Computed values

Calculations on SrCa₃Pt₈ [Cm] with HSE06 hybrid DFT yield a density of states within about 0.4 eV of the Fermi level of 0.474 states/eV per atom.